DFT results

Calculations on cubic CdO2 in Pa-3 with r²SCAN+rVV10 yield a largest principal effective mass of holes of 1.21 mₑ, a VB1–VB2 splitting at the VBM of 0.00 eV, a minimum energy separation to the next conduction band for states near the CBM of 1.07 eV, a closest approach in energy of the top valence band to the next lower band around the VBM of 0.00 eV, an energy of the lowest opposite-spin conduction state above the conduction band minimum of 0.00 eV and a splitting between the spin-up and spin-down valence band maxima of 0.00 eV.
Calculations on Si12O23 in #1 with r2SCAN (remark: or more) yield a largest principal effective mass of holes of 50 mₑ.
With a calculation of effective masses (r²SCAN on HSE06's structure, without spin-orbit coupling), we obtain for Ag2PdO2 in Immm (remark: or more) a largest principal effective mass of holes of 50 mₑ.
With r2SCAN, we obtain for Ba2HfO4 in #139 a largest principal effective mass of holes of 3.37 mₑ, a VB1–VB2 splitting at the VBM of 0.52 eV, a minimum energy separation to the next conduction band for states near the CBM of 0.16 eV and a closest approach in energy of the top valence band to the next lower band around the VBM of 0.23 eV.
Calculations on Ac3InO6 in #148 with r2SCAN yield a largest principal effective mass of holes of 8.61 mₑ, a VB1–VB2 splitting at the VBM of 0.13 eV, a minimum energy separation to the next conduction band for states near the CBM of 1.79 eV, a closest approach in energy of the top valence band to the next lower band around the VBM of 0.00 eV, an energy of the lowest opposite-spin conduction state above the conduction band minimum of 0.00 eV and a splitting between the spin-up and spin-down valence band maxima of 0.00 eV.
With r²SCAN+rVV10, we obtain for ScSeBr in Pmmn a largest principal effective mass of holes of 32.84 mₑ, a valence-band DOS effective mass of 1.22 mₑ, a VB1–VB2 splitting at the VBM of 0.25 eV, a closest approach in energy of the top valence band to the next lower band around the VBM of 0.18 eV, a ratio of maximum to minimum in-plane electron effective mass of 1.3 and a smallest principal electron effective mass in the layer plane of 1.04 mₑ.
Calculations on Nb2O3Br4 in #5 with r²SCAN+rVV10 (remark: or more) yield a largest principal effective mass of holes of 50 mₑ.
Calculations on Cr2SeS2 in #15 with r2SCAN yield a largest principal effective mass of holes of 1.07 mₑ, a VB1–VB2 splitting at the VBM of 0.42 eV, a minimum energy separation to the next conduction band for states near the CBM of 0.21 eV and a closest approach in energy of the top valence band to the next lower band around the VBM of 0.33 eV.